Calculated properties

formula	symmetry	system	functional	cell volume per atom [Å^3/atom]
Mg<sub>2</sub>ZnPb<sub>3</sub>Se<sub>3</sub>Te<sub>3</sub>	P31m	-	PET-MAD-S 1.6 (machine-learned potential)	31
ScAlN<sub>2</sub>	I4<sub>1</sub>/amd	-1.5% (110) biaxial strain	HSE06	10
LuHBr2	P63/mmc	-	HSE06+D3(BJ)	20
MgCd<sub>3</sub>S<sub>2</sub>Se<sub>2</sub>	R3m	-	r²SCAN	26
AuAlS<sub>2</sub>	C2/c	-1.5% (001) biaxial strain	r²SCAN	19
SbSe<sub>2</sub>	C2/m	-	rVV10	29
Ag2B	P-3m1	-	LDA	13
CuPt<sub>4</sub>	I4/m	-	r2SCAN+SOC	15